Simulation summary

Task: estimate the DFT-LDA result for rock-salt TaC in Fm-3m.
Answer: N(E) within ~0.2 eV of E_F 0.314 states/eV per atom and Fermi velocity averaged over the Fermi surface 9.545 10⁵ m/s

Q: What does DFT (PBEsol) give for the (100) surface of Hf4VN4 in I4/m (3.4 Å film)?
A: The N(E) within ~0.2 eV of E_F is 0.495 states/eV per atom and the spin polarization near the Fermi level is 11.69 %.

Task: estimate the rev-vdW-DF2 result for a (100)-oriented surface of YPd5Al2 in No. 139 (10.2 Å thin film) (remark: doubtful: it includes the strain energy of another functional's geometry).
Answer: E_surf 1.73 J/m2

Q: What does DFT (r2SCAN) give for a (0001)-oriented surface of CoAl3 in No. 194 (3.7 Å thin film)?
A: The net spin moment is 0.16 Bohr magnetons per atom.

Task: estimate the r2SCAN+D3(BJ) result for V substituting for Ta in ZrTaS2Te2 in P3m1 (1 in 4).
Answer: cell parameter a 3.689 Å, unit-cell parameter c 12.70 Å, mean distance between the dopant and its 3 nearest neighbours 2.499 Å and ΔV/V (per-atom volumes) 0.928 %

Task: estimate the r2SCAN+rVV10 result for a zinc substitutional on germanium (Zn_Ge) in YbFe2Ge2 in No. 139 (sublattice concentration 1/10).
Answer: N(E) within ~0.4 eV of E_F 2.217 states/eV per atom, spin polarization near the Fermi level 11.81 %, net spin magnetization integrated over the cell 24.33 μ_B and largest atomic spin magnetic moment 2.705 μ_B

Task: estimate the DFT (PBEsol) result for a nitrogen substitutional on oxygen (N_O) (site 2 of 2) in Ba3Fe2O5Te in No. 123 (sublattice concentration 1/15) (remark: not the ground state).
Answer: N(E) within ~0.4 eV of E_F 0.492 states/eV per atom, spin polarization near the Fermi level -25.79 %, net spin magnetization integrated over the cell 21.89 μ_B and largest atomic spin magnetic moment 3.168 μ_B

Task: estimate the BEEF-vdW result for a neutral Ti-on-P antisite in TiPt5P in P4/mmm (28-atom cell, from the pure elements) (remark: doubtful: it includes the strain energy of another functional's geometry).
Answer: defect formation enthalpy ΔH_f -0.22 eV

Task: estimate the DFT (PBEsol) result for CaSnZnCdO4 in No. 6 (remark: doubtful).
Answer: total (electronic + ionic) dielectric constant 12.1

Task: estimate the DFT (r2SCAN) result for a (101)-oriented surface of VWSn in No. 139 (9.4 Å thin film).
Answer: nearest-neighbor distance averaged over all atoms 2.636 Å, slab thickness between the outermost nuclei 8.401 Å and minimum nearest-neighbour distance 2.516 Å

Task: estimate the BLYP result for a cobalt substitutional on iridium (Co_Ir) in IrO2 in No. 205 (sublattice concentration 1/16).
Answer: N(E) within ~0.4 eV of E_F 0.623 states/eV per atom

Task: estimate the hybrid DFT (HSE06) result for a neutral vacant platinum site (Va_Pt) (8-fold site) in Ca2ZrPt3Ge4 in No. 115 (calculated in a cell of 30 atoms).
Answer: N(E) within ~0.4 eV of E_F 0.376 states/eV per atom

Task: estimate the hybrid DFT (HSE06) result for MgFeNi2C in P4/mmm.
Answer: calculated bandgap 0.00 eV

Q: What does PET-OMat-S (machine-learned potential) give for a bismuth substitutional on platinum (Bi_Pt) (site 5 of 5) in ordered PtSe1.8Te0.2 in No. 1 (sublattice concentration 1/10) (remark: doubtful: it includes the strain energy of another functional's geometry)?
A: The substitution energy E_sub is 1.49 eV.

Q: What does DFT (r2SCAN) give for ordered Sc2Hf1.5Zr1.5Co2 in No. 2?
A: The N(E) within ~0.4 eV of E_F is 1.060 states/eV per atom and the enthalpy of mixing ΔH_mix from the C2/m end members Sc2Zr3Co2 and Sc2Hf3Co2 is 0.876 meV atom⁻¹.

Task: estimate the r2SCAN+rVV10 result for a magnesium substitutional on palladium (Mg_Pd) in PdNiGe in No. 129 (sublattice concentration 1/8).
Answer: substitution energy E_sub 1.22 eV